DFT results

| Compound | Symmetry | Case | Theory | Result |
|---|---|---|---|---|
| SnPt₅Si | P4/mmm | (001) facet, outermost layer PtSn, subsurface 2 Pt and, on the other side, outermost layer 2 Pt, subsurface Si | r²SCAN | average surface formation energy 1.68 J/m²; mean direction-averaged surface stress (tensile positive) 3.6 N/m |
| Co₄HfSc₃ | Pmmm | (010) facet, outermost layer ScHfCo₂, subsurface Sc₂Co₂ and, on the other side, outermost layer Sc₂Co₂, subsurface ScHfCo₂ | r²SCAN | average surface formation energy 2.01 J/m²; mean direction-averaged surface stress (tensile positive) 1.0 N/m |
| YSc3(BO3)4 | R32 | (10-11) surface, ending in O over O and B and, on the other side, ending in 2 O over Sc | r²SCAN | average surface formation energy 0.92 J/m²; energy of occupied surface states above the valence band maximum 0.80 eV; mean direction-averaged surface stress (tensile positive) 1.6 N/m |
| TaTi₁₅O₃₂ | P-4m2 | (100) facet, outermost layer Ti₄O₈, subsurface Ti₄O₈ and Ti₃TaO₈ and, on the other side, outermost layer Ti₄O₈, subsurface Ti₃TaO₈ | r2SCAN+U | average surface formation energy 0.91 J/m²; mean direction-averaged surface stress (tensile positive) 2.1 N/m |
| C₁₆H₁₂CdCl₂N₄O₂ | C2/c | (100) facet, outermost layer H, subsurface H and C and, on the other side, outermost layer Cl, subsurface Cd | r2SCAN+rVV10 | average surface formation energy 0.25 J/m²; energy of occupied surface states above the valence band maximum 0.15 eV; mean direction-averaged surface stress (tensile positive) 0.2 N/m |
| Ti₃LiS₆ | P-3m1 | (0001) facet, outermost layer S, subsurface Ti and S | r2SCAN+rVV10 | average surface formation energy 0.19 J/m²; E_cleav 24.3 meV/Å^2; mean direction-averaged surface stress (tensile positive) -0.1 N/m |
| InPt₂Sr₂ | C2/c | (001) facet, outermost layer In, subsurface Sr and, on the other side, outermost layer Sr, subsurface 2 Pt | r²SCAN | average surface formation energy 0.93 J/m²; mean direction-averaged surface stress (tensile positive) 1.1 N/m |
| A-site-ordered perovskite YCu3Mn4O12 | Im-3 | (211) surface, ending in O over YMn (out of YCuMn2), O, O and O and, on the other side, ending in O over CuMn (out of YCuMn2) and O | r²SCAN | average surface formation energy 1.56 J/m²; mean direction-averaged surface stress (tensile positive) 1.4 N/m |
| inverse perovskite SnSr₃O | - | (111) facet, outermost layer Sr₃Sn, subsurface O and, on the other side, outermost layer O, subsurface Sr₃Sn | r2SCAN+rVV10 | average surface formation energy 1.19 J/m²; mean direction-averaged surface stress (tensile positive) -0.3 N/m |
| ZrS | I41md | (103) surface, ending in Zr over ZrS and, on the other side, ending in S over ZrS | r²SCAN | average surface formation energy 1.62 J/m²; mean direction-averaged surface stress (tensile positive) 1.8 N/m |
| La2NiCuGe4 | Amm2 | (001) surface, ending in La over Ge and, on the other side, ending in Cu over 2 Ge | r²SCAN | average surface formation energy 1.50 J/m²; mean direction-averaged surface stress (tensile positive) 1.2 N/m |
| Ga₂Co₃Mn | Cmmm | (110) facet, outermost layer Mn, subsurface Co and, on the other side, outermost layer Co, subsurface Ga, Co and Ga | r²SCAN | average surface formation energy 2.23 J/m²; mean direction-averaged surface stress (tensile positive) 0.8 N/m |